We ran RPBE//rev-vdW-DF2 on the CH3C(CH3)NC/NiSi(111) adsorption system (Ni/Si-terminated, precovered with 13.0 Si atoms nm⁻²) (cell cross-section 1.16 nm^2) (remark: the same calculation in rev-vdW-DF2 missed its lab check on clean surfaces) and found that its formation energy (against CH4(g), NH3(g) and H2(g)) is 5.90 eV and its change in adsorption energy from the clean surface (positive if weaker) is 0.66 eV.